Calculated properties

Crystal & Space group & Case & Theory & Remark & E$_{surf}$ [J m⁻²] \\
\hline
Fe$_2$Er$_3$Si$_3$ & Cmcm, No. 63 & (021) slab, no spin & DFT-PBEsol & - & 1.65 \\
HI$_3$ & P2$_1$/c, No. 14 & (110) slab & r2SCAN+rVV10 & - & 0.15 \\
Zr2RuAl3 & P63/mmc & (20-21) surface & DFT-r2SCAN & - & 1.88 \\
AlHo$_3$C$_3$ & Pnma, No. 62 & (100) slab & DFT-r2SCAN & - & 1.14 \\
Ca$_4$As$_2$S & I$\bar{4}$2d, No. 122 & (100) slab & DFT-r2SCAN & - & 0.68 \\
Ba5Pt2O9 & P321 & (11-20) surface & DFT-r2SCAN & - & 0.70 \\
NiTc & P4/mmm, No. 123 & (001) slab & DFT-r2SCAN & - & 2.87 \\
Mg2Pt & I4/mcm & (101) surface & DFT-r2SCAN & - & 1.21 \\
Ni$_3$MgH$_6$ & R$\bar{3}$m, No. 166 & (02$\bar{2}$1) slab, no spin & DFT-r2SCAN & - & 0.25 \\
Ca2Al2O5 & Ima2 & (211) surface & DFT-r2SCAN & - & 1.60 \\
Rh$_3$Ni & I4/mmm, No. 139 & (112) slab & DFT-r2SCAN & - & 2.13 \\
K$_2$NHS$_2$O$_6$ & C2/c, No. 15 & (010) slab & DFT-r2SCAN & perhaps lowered by a distortion & 0.22 \\
SnInZr & I4$_1$/amd, No. 141 & (114) slab & DFT-r2SCAN & - & 0.70 \\
Cu$_4$KS$_3$ & P4/mmm, No. 123 & (102) slab & DFT-r2SCAN & - & 0.28 \\
Sc$_2$TeSe$_2$ & C2/m, No. 12 & (001) slab & DFT-r2SCAN & - & 0.52 \\
BiYO$_4$ & P2/c, No. 13 & (111) slab & DFT-r2SCAN & - & 1.01 \\
ZrAg$_3$Te$_4$ & P$\bar{4}$3m, No. 215 & (111) slab & DFT-r2SCAN & - & 0.39 \\
Au$_2$Ni$_4$Si$_7$ & C2/m, No. 12 & (40$\bar{1}$) slab, no spin & DFT-r2SCAN & - & 1.35 \\
Ni$_4$LaSi & Cmmm, No. 65 & (110) slab, no spin & DFT-r2SCAN & - & 1.65 \\
B2 AlTi & - & (211) slab & DFT-r2SCAN & perhaps lowered by a distortion & 1.74 \\
Al$_2$MnSi & P4$_2$/mnm, No. 136 & (101) slab, no spin & DFT-r2SCAN & may be polar & 1.89 \\
Pt$_4$V & I4/m, No. 87 & (110) slab & DFT-r2SCAN & - & 2.17 \\
La$_8$Ge$_5$Te & I$\bar{4}$, No. 82 & (211) slab & DFT-r2SCAN & - & 0.89 \\
Cd$_2$Ge$_2$Sb$_3$N & C2, No. 5 & (10$\bar{1}$) slab & DFT-r2SCAN & - & 0.41 \\